Calculated properties

Task: estimate the r2SCAN result for GaN in the sodium chloride structure with Be occupying 8.33% of the cation positions and O occupying 8.33% of the anion positions (stress-free, Ga₄₄Be₄N₄₄O₄ SQS supercell, one configuration) (remark: not checked against measurements).
Answer: a lattice parameter 4.212 Å

Q: What does harmonic transition-state theory on r²SCAN+rVV10//rev-vdW-DF2 give for CH₃CCCCH₃(a) → CH₃CC(a) + CH₃C(a), NiAl(110), Al/Ni termination (remark: the same calculation in rev-vdW-DF2 missed its lab check on barriers)?
A: The lg(k_fwd/s⁻¹) at 200 °C is -0.2, the lg(k_fwd/s⁻¹) at 300 °C is 2.2, the lg(k_fwd/s⁻¹) at 400 °C is 3.9 and the log10 kb (s⁻¹ per site, unit coverages) at 300 °C is 3.1.

Task: estimate the LAK on r²SCAN geometries result for an O atom (neighbours Zn at 2.00 Å (which has 4 O), Zn at 2.04 Å (4 O), In at 2.07 Å (4 O), In at 2.43 Å (5 O); 3.27 Å from the defect) at an O vacancy (charge +1; the missing O was bonded to 2 In and 2 Zn; nearest metals In at 2.1 Å, Zn at 2.2 Å, In at 2.3 Å, Zn at 2.5 Å and Zn at 3.5 Å) in amorphous oxide with a metal composition of In:Ga:Zn = 2:1:1 (remark: not checked against measurements; a learned potential made the glass; it may ionize in a larger cell; this form is never the stable one in HSE06).
Answer: ¹⁷O isotropic hyperfine coupling constant -47.3 MHz, ¹⁷O hyperfine principal value (smallest in magnitude) -35.6 MHz, intermediate-magnitude principal component of the oxygen-17 hyperfine interaction -35.7 MHz and largest-magnitude ¹⁷O A-tensor principal component -70.6 MHz

Q: What does r²SCAN+rVV10 give for the reaction [C5H9O2]* + Ru(EtCp)2 → EtCp* + [C5H9O2]Ru(EtCp)* (Ru(EtCp)2 = bis(ethylcyclopentadienyl)ruthenium) at a full inhibitor layer of pivalic acid (bound by tBuCOOH → C5H9O2* + ½ H2; 3.8 per nm²) on clean ruthenium (0001) surface (lateral cell area: 1.57 nm²) (remark: not checked against measurements; from a constrained structure, not a true saddle)?
A: The transition-state energy relative to the separated reactants is 4.59 eV and the ΔE‡ (from the adsorbed state) is 5.26 eV.

Task: estimate the r²SCAN+rVV10//rev-vdW-DF2 result for the reaction Ni(CO)* → Ni* + CO* on Ni/Si-terminated NiSi(111) precovered with 13.0 Si per nm² (1.16 nm² cell) (remark: the same calculation in rev-vdW-DF2 missed its lab check on clean surfaces' barriers; only an estimate, as no saddle converged).
Answer: Ea from the adsorbed reactant 1.61 eV, reverse activation barrier from the separately adsorbed products 0.49 eV and difference in gas-referenced transition-state energy between the covered and clean surfaces (covered − clean) 0.98 eV

Q: What does r²SCAN+rVV10 give for single Ta adatom on a free-standing pristine GaS monolayer (relaxed adsorbed position, 64 atoms per periodic cell of the sheet)?
A: The highest occupied eigenvalue aligned to the electrostatic vacuum potential on the atom's side is -5.04 eV and the E_LUMO vs. vacuum level on the side with the atom is -4.09 eV.

Q: What does r2SCAN give for a Zn atom (bonded to 5 O; 2.37 Å from the defect) at interstitial H (charge -1; as H on metal; nearest metals Zn at 1.7 Å, In at 1.9 Å, Zn at 2.4 Å, In at 3.1 Å and Ga at 3.5 Å) in a-InGaZnO₄ (remark: such values missed their lab check; a learned potential made the glass; usually not the lowest form at this charge)?
A: The C_Q (e²qQ/h) of ⁶⁷Zn is -12.0 MHz and the quadrupole asymmetry parameter η is 0.77.

Task: estimate the optB88-vdW//rev-vdW-DF2 result for the reaction MoBr4* + SiCl3* → MoBr3* + SiBrCl3* on Mo/Si-terminated tetragonal MoSi2(110) (remark: this method puts whole depositions too far uphill).
Answer: reaction energy for separately adsorbed reactants and products 0.75 eV

Q: What does ωB97M-V//ωB97X-D3(BJ) give for the gas-phase dissociation Zr(NMe2)2(OH) → Zr(NMe2)(OH) + NMe2 (remark: not checked against measurements; a ground state's spin is unsure; spin-contaminated)?
A: The BDE at 0 K is 3.91 eV.

Task: estimate the ωB97M-V//ωB97X-D3(BJ) result for the exchange reaction ZrCl₄(g) + SiH₂I₂(g) → ZrCl₃I(g) + SiH₂ClI(g) (remark: not checked against measurements).
Answer: heat of reaction ΔH at 298 K 1.2 kJ mol⁻¹, Gibbs free energy of reaction at 100 °C and 1 bar -4.1 kJ mol⁻¹, Gibbs free energy of reaction at 200 °C and 1 bar -5.4 kJ mol⁻¹, Gibbs free energy of reaction at 300 °C and 1 bar -6.6 kJ mol⁻¹ and Gibbs free energy of reaction at 400 °C and 1 bar -7.8 kJ mol⁻¹

Task: estimate the ωB97M-V/SMD//B3LYP-D4 with no outer waters result for aqueous [Ru(C4H5NO4)(H2O)3]⁺ (octahedral, doublet, ligand bound by 1 amine N and 2 carboxyl O; ligand, in any protonation state: L-aspartate).
Answer: HOMO level -9.707 eV, lowest virtual orbital energy εL (possibly a diffuse state) -1.086 eV, implicit solvation energy -465.3 kJ mol⁻¹ and dipole moment about the center of mass 20.54 D

Task: estimate the scalar-relativistic ωB97M-V result for a single gas-phase pair of neutral O and K atoms (lowest electronic state found, relative to the separated-atom limit) (remark: not checked against measurements).
Answer: E_int at R = 0.35 Å 998.1 eV, E_int at R = 0.4 Å 726.6 eV, E_int at R = 0.45 Å 547.3 eV, E_int at R = 0.5 Å 418.1 eV, E_int at R = 0.6 Å 237.6 eV and E_int at R = 0.7 Å 132.4 eV

Task: estimate the HSE06 result for Ru substitutional at the S site of freestanding single-layer 2H-MoS₂ (remark: a charge is only barely stable; such values missed their lab check).
Answer: (0/-) CTL above the VBM 2.19 eV, (0/-) CTL below the CBM 0.03 eV and charge-state transition energy E(0/-1) on the absolute vacuum scale -4.18 eV

Q: What does r²SCAN + Boltzmann transport with a constant mean free path give for ThCr2Si2-type BaRh2As2 (I4/mmm) (r2SCAN structure) (remark: not checked against measurements)?
A: The Δρ⊥/ρ0 (orbital, averaged over three axes, Bλ = 100 T·nm) is 0.90 %, the Δρ⊥/ρ0 (orbital, averaged over three axes, Bλ = 1000 T·nm) is 31 %, the longitudinal orbital magnetoresistance Δρ/ρ at Bℓ = 100 T nm, averaged over three axes is 0.36 % and the longitudinal orbital magnetoresistance Δρ/ρ at Bℓ = 1000 T nm, averaged over three axes is 12 %.

Q: What does r²SCAN+rVV10 give for a gain peak (mostly the antisymmetric deformation of CH3 bonded to N; the higher in wavenumber of 2 such) in the infrared difference spectrum (after less before, reacting groups only, field normal to the surface, 20 cm-1 line width) of the step Si-H* + Hf(NEtMe)4 → Si-Hf(NEtMe)3* + HNEtMe on Si(100)-(2×1), with one H on each dimer atom (1.2 nm² cell) (remark: not checked against measurements; this method's intensities are noisy on Si and Ge, and weak ones by twofold or more; the product may have lower forms)?
A: The IR intensity gained per cell (single-line equivalent at equal height) is 9.7 km/mol.

Task: estimate the HSE06 on r²SCAN geometries result for an O atom (bonded to 3 In and 1 Zn; 3.09 Å from the defect) at interstitial H (charge -1; as H on metal; nearest metals Zn at 1.6 Å, In at 2.1 Å, In at 2.9 Å, In at 3.0 Å and In at 3.1 Å) in amorphous oxide with a metal composition of In:Ga:Zn = 4:2:3 (remark: such values missed their lab check; a learned potential made the glass; usually not the lowest form at this charge).
Answer: C_Q (e²qQ/h) of ¹⁷O -1.87 MHz

Q: What does optB88-vdW//rev-vdW-DF2 give for the CH₃C(CH₂)NH₂ adsorbate on Cu(111) (remark: the same calculation in rev-vdW-DF2 missed its lab check on binding energies)?
A: The Gibbs adsorption energy within the harmonic approximation at 200 °C and 10 Pa is 0.33 eV, the Gibbs adsorption energy within the harmonic approximation at 300 °C and 10 Pa is 0.57 eV and the Gibbs adsorption energy within the harmonic approximation at 400 °C and 10 Pa is 0.81 eV.

Task: estimate the HSE06 on r²SCAN+rVV10 geometries result for oxygen-deficient Al-doped rutile TiO₂ (2 Ti-site Al and 1 O vacancy in 16 f.u.) (lowest arrangement found, (101) film strained 50% of the way to the lattice of MoO2, space group P1) (remark: not checked against measurements; the rutile cell can't hold a distortion that may lower it; for one orientation of the dopants).
Answer: computed band-gap energy 3.61 eV

Task: estimate the r²SCAN + Boltzmann transport with a constant mean free path result for SrAl₂Si₂ (P3̄m1) (at the r2SCAN equilibrium geometry) (remark: not checked against measurements).
Answer: Δρ⊥/ρ0 (orbital, averaged over three axes, Bλ = 100 T·nm) 3.4 %, Δρ⊥/ρ0 (orbital, averaged over three axes, Bλ = 1000 T·nm) 150 %, longitudinal orbital magnetoresistance Δρ/ρ at Bℓ = 100 T nm, averaged over three axes 1.1 % and longitudinal orbital magnetoresistance Δρ/ρ at Bℓ = 1000 T nm, averaged over three axes 16 %

Task: estimate the r2SCAN result for ZrO₂ (polar orthorhombic Pca2₁) doped with Ni on 6.25% of the cation sublattice and charge-balanced by vacancies on 3.12% of O sites (stress-free, Zr₃₀Ni₂O₆₂ SQS supercell, one configuration) (remark: not checked against measurements).
Answer: isotropic aggregate bulk modulus, (KV + KR)/2 192 GPa and Hill average of the shear modulus, μH 87 GPa

Q: What does optB86b-vdW give for a 5-layer stack of WS2 in AbA BcB CbC AcA CaC stacking (stacking listed bottom to top, anions in uppercase) (remark: not checked against measurements)?
A: The mean on-site electrostatic potential of layer 2 with respect to that of layer 1 (layers labeled from the bottom) is -49.8 mV, the mean on-site electrostatic potential of layer 3 with respect to that of layer 2 (layers labeled from the bottom) is 0.1 mV, the mean on-site electrostatic potential of layer 4 with respect to that of layer 3 (layers labeled from the bottom) is 57.0 mV and the mean on-site electrostatic potential of layer 5 with respect to that of layer 4 (layers labeled from the bottom) is -7.4 mV.

Task: estimate the scalar-relativistic r²SCAN result for a single gas-phase pair of neutral Ni and Ga atoms (spin treatment: unrestricted, state: lowest found).
Answer: difference between the numbers of majority- and minority-spin electrons at 0.25 Å 1, difference between the numbers of majority- and minority-spin electrons at 0.3 Å 3, difference between the numbers of majority- and minority-spin electrons at 0.35 Å 1, difference between the numbers of majority- and minority-spin electrons at 0.4 Å 1, difference between the numbers of majority- and minority-spin electrons at 0.45 Å 1 and difference between the numbers of majority- and minority-spin electrons at 0.5 Å 1

Task: estimate the r²SCAN with semicore states result for an O atom (bonded to 4 Ga at 1.93 to 2.33 Å) in amorphous oxide with a metal composition of In:Ga:Zn = 1:2:1 (quenched sample no. 1, free of defects) (remark: such values missed their lab check; a learned potential made the glass).
Answer: C_Q (e²qQ/h) of ¹⁷O 3.14 MHz

Task: estimate the HISS result for the As_O defect in alpha-quartz SiO₂ (P3₂21) (M_tot = 1 μ_B at q = 0, M_tot = 0 μ_B at q = -1) (remark: a lower state was found; such values missed their lab check).
Answer: vertical emission energy for radiative electron capture at charge state 0 2.06 eV, vertical defect-to-conduction-band transition energy, initial charge -1 4.04 eV, vertical PL energy, valence band hole captured by the defect at q = -1 4.93 eV and vertical photoionisation energy for hole release from charge state 0 6.92 eV

Q: What does r2SCAN give for the Ca_Si defect in 4H-SiC (P6₃mc) (4H polytype, quasicubic silicon site, -2 charge state)?
A: The minimum principal value of the onsite force-constant tensor Φii of the calcium atom is 15.1 eV/Å², the on-site IFC of Ca (intermediate axis) is 17.6 eV/Å² and the on-site force constant of Ca along the stiffest direction is 17.6 eV/Å².

Task: estimate the r²SCAN+rVV10 result for polar orthorhombic (Pca21) Hf0.5Zr0.5O2 with Nb on 12.5% of the cation sites and N on 6.25% of the anion sites (stress-free, one quasi-random Hf14Zr14Nb4O60N4 cell).
Answer: effective CN of O 3.4, mean bond length at O sites 2.130 Å, effective CN of N 3.6 and mean bond length at N sites 2.094 Å

Task: estimate the HSE06 result for the Hg_Ga defect in wurtzite GaN (P6₃mc) (M_tot = 2 μ_B at q = +1, M_tot = 1 μ_B at q = 0).
Answer: configuration coordinate displacement ΔQ for the +1/0 transition 2.27 amu^½ Å and maximum atomic displacement between charge states +1 and 0 0.14 Å

Task: estimate the RPBE//PBE0-D3(BJ) result for the gas-phase reaction vtms → Si(CH2)(CH3)(CHCH2) + CH4 (vtms: vinyltrimethylsilane, SiC5H12) (remark: the same calculation in ωB97M-V missed its lab check on main-group barriers).
Answer: activation enthalpy of an individual reaction step at 298 K 338.6 kJ mol⁻¹

Task: estimate the r2SCAN result for the Σ57 (445)[1-10] symmetric tilt grain boundary in fcc Rh.
Answer: radius of the largest sphere that contains no nucleus 2.17 Å

Task: estimate the transition-state theory on optB88-vdW//r²SCAN+rVV10 result for CF3COOH adsorbed on bare Mo(110) (1.12 nm² cell, gas at 10 Pa) (remark: not checked against measurements).
Answer: log10 of the fractional coverage of physisorbed or chemisorbed intact molecules in equilibrium with the gas at 250 °C, not counting reactions 0.0

Task: estimate the r²SCAN ΔSCF on r²SCAN+rVV10 geometries result for a Si atom (bonded to 2 H and 2 Cl) of gaseous dichlorosilane (SiH2Cl2) (molecule in isolation).
Answer: Si 2p3/2 photoelectron peak position on a vacuum-referenced binding-energy scale calibrated with one experimental line 108.85 eV, Si 2p3/2 binding energy shift relative to Si bonded to 4 H in gas-phase SiH₄ 1.75 eV, Si 2p3/2 BE shift, initial-state part (reference: Si bonded to 4 H in gas-phase SiH₄) 2.07 eV and screening term in ΔEB(Si 2p3/2) relative to Si bound to 4 H in SiH₄(g) -0.32 eV

Q: What does transition-state theory on r²SCAN+rVV10 give for the reaction N-H* + MoOF4 → N-MoOF3* + HF at a full inhibitor layer of acetic acid (bound by AcOH + NH2* → C2H3O2* + NH3; 4.3 per nm²), less one molecule per cell, on a-Si₃N₄ with 4.3 NH₂/nm² and 4.3 NH/nm² (1.16 nm² slab cell, gas phase at 10 Pa) (remark: not checked against measurements; its edge-sharing tetrahedra may be unusually reactive; one patch of a glass that a learned potential made; the slab has a lower form; with estimated vibrations)?
A: The log10 of the net rate per site in s⁻¹ at 250 °C, ignoring competing reactions is 1.6, the log10 of the net rate per site in s⁻¹ at 400 °C, ignoring competing reactions is 1.3 and the log10 of the net rate per site in s⁻¹ at 550 °C, ignoring competing reactions is 1.2.